1. hexagonal SV [P63/mmc, No. 194], start: r²SCAN: spin-polarised G0W0 from r²SCAN (with PBEsol+U's spin-orbit coupling added) E_g (r²SCAN+G₀W₀+SOC) 1.59 eV, conduction band edge spin splitting (r2SCAN+G0W0 with SOC) 0.00 eV, r2SCAN+G0W0+SOC separation between the conduction band edge and the lowest unoccupied d state 0.00 eV
2. monoclinic NiO6V2 [C2/c, No. 15], start: r²SCAN: spin-polarised G0W0 from r²SCAN (with r²SCAN+U's spin-orbit coupling added) E_g (r²SCAN+G₀W₀+SOC) 3.63 eV, conduction band edge spin splitting (r2SCAN+G0W0 with SOC) 0.00 eV, r2SCAN+G0W0+SOC separation between the conduction band edge and the lowest unoccupied d state 0.00 eV